Calculated properties

| crystal | system | theory | remark | ΔHf (q = +1) [eV] | ΔHf (q = 0) [eV] |
|---|---|---|---|---|---|
| interstitial H defect in the near-interface region of model 2 of the SiO₂/Si(001) stack | 1.1 Å deep on the Si side of interface 1, 2 Si bonds for q = +1, 1 Si bonds for q = -1, EF = E_VBM(Si), μ from H₂ molecules | HISS | one site in one model; includes a wider rearrangement of the stack; not checked against measurements | -0.19 | 0.88 |